Simulation summary

In2SeS (P-3m1), neutral S-on-Se antisite, under -1.5% of biaxial strain in the (0001) plane, 32-atom cell / HSE06@PBE / computed largest energy gap near the Fermi level: 1.518 eV / computed energy separation between the highest filled and lowest empty states: 1.518 eV
MgCd2ZnO4 (Pm), neutral Zn-on-Cd antisite (site 2 of 2), 32-atom cell / revPBE / computed largest energy gap near the Fermi level: 0.795 eV / computed energy separation between the highest filled and lowest empty states: 0.795 eV
Pb$_{3}$Zr$_{2}$TiO$_{9}$ (#6), P$_\text{O}$ (site 8 of 9), 5.56% P / vdW-DF / computed largest energy gap near the Fermi level: 0.203 eV / computed energy separation between the highest filled and lowest empty states: 0.000 eV
alpha-LiSiNO / HSE06@PBE / computed largest energy gap near the Fermi level: 6.856 eV / computed energy separation between the highest filled and lowest empty states: 6.856 eV